DFT results

Task: estimate the ωB97M-V without VV10//ωB97X-D3(BJ) result for gaseous AlMe2(NiPr2) (name: (diisopropylamido)dimethylaluminium).
Answer: molecular dipole moment 0.58 D

Q: What does ωB97X-D3(BJ) give for gaseous BCl2I?
A: The molecular dipole moment is 0.08 D.

Q: What does rev-vdW-DF2 give for gaseous Cu2C4H6O4, the dimer of Cu(OAc) (from the crystal with space group P21/m, 4 formula units per primitive cell) (remark: a free molecule has an imaginary mode)?
A: The molecular dipole moment is 0.00 D and the lowest harmonic frequency is 27 cm⁻¹.

Task: estimate the PBE0-D3(BJ) result for gaseous Ti(MeCp)H3.
Answer: dipole moment μ 2.26 D, HOMO energy level -7.53 eV, theoretical ΔE<sub>HOMO</sub>-LUMO 5.64 eV, zero-point vibrational energy 342.7 kJ mol⁻¹, standard absolute molar entropy, 298 K 366 J/(mol K) and harmonic wavenumber of the most intense infrared absorption 1682 cm⁻¹